Simulation summary

- CuAlTeS (Cc), at 600 K: r2SCAN meta-GGA phonon frequency at which cumulative κ_lat reaches 50% of the total 35 1/cm, phonon frequency at which cumulative κ_lat reaches 90% of the total 58 1/cm
- Co5MnSe8 (F-43m), at 300 K: r2SCAN meta-GGA phonon frequency at which cumulative κ_lat reaches 50% of the total 56 1/cm, phonon frequency at which cumulative κ_lat reaches 90% of the total 132 1/cm
- Ba2Ca2SbAsO (I4mm), at 300 K: r2SCAN+rVV10 phonon frequency at which cumulative κ_lat reaches 50% of the total 38 1/cm, phonon frequency at which cumulative κ_lat reaches 90% of the total 179 1/cm
- BiZnInS4 (Imma), at 300 K: r2SCAN meta-GGA phonon frequency at which cumulative κ_lat reaches 50% of the total 27 1/cm, phonon frequency at which cumulative κ_lat reaches 90% of the total 80 1/cm
- Ba3Ga2Ge4O14 (P321), at 300 K: r2SCAN meta-GGA phonon frequency at which cumulative κ_lat reaches 50% of the total 50 1/cm, phonon frequency at which cumulative κ_lat reaches 90% of the total 127 1/cm
- Mg3HgO4 (Pmn21), at 300 K: r2SCAN meta-GGA phonon frequency at which cumulative κ_lat reaches 50% of the total 49 1/cm, phonon frequency at which cumulative κ_lat reaches 90% of the total 257 1/cm
- βII-lithium iron orthosilicate, at 300 K: r2SCAN+U phonon frequency at which cumulative κ_lat reaches 50% of the total 69 1/cm, phonon frequency at which cumulative κ_lat reaches 90% of the total 182 1/cm
- ZrMoO4 (C2/m), at 300 K: r2SCAN+U phonon frequency at which cumulative κ_lat reaches 50% of the total 93 1/cm, phonon frequency at which cumulative κ_lat reaches 90% of the total 242 1/cm